Computed values

Crystal & System & Theory & Remark & ⁷¹Ga quadrupole coupling constant (C_Q) [MHz] & Quadrupole asymmetry parameter η \\
\hline
reduced-density amorphous InGaZnO₄ (ρ = 4.75 g cm⁻³) & Ga atom (bonded to 4 O; 3.57 Å from the defect) at an O vacancy holding one H (charge +1; as H on metal; the missing O was bonded to 2 Ga and 1 Zn; nearest metals Ga at 1.7 Å, Ga at 1.9 Å, Zn at 2.3 Å, Ga at 3.6 Å and In at 3.8 Å) & r2SCAN & such values missed their lab check; a learned potential made the glass; the sign means little, as η is near 1 & -6.9 & 0.99 \\